formula	case	functional	remark	maximum recoil energy Er,max of Br slab atoms [eV]
Si(111), with one H on each top Si atom, after 5.2 exchanges per nm² of H for Br	one impact of a neutral 25 eV Ar atom, incident along the normal, aimed at a point 0.1 Å from the highest Si atom, on a line that passes 0.11 Å from H 1.5 Å above the top and 0.10 Å from Si at the top, slab at 0 K	r²SCAN molecular dynamics	one trajectory, not a mean	0.20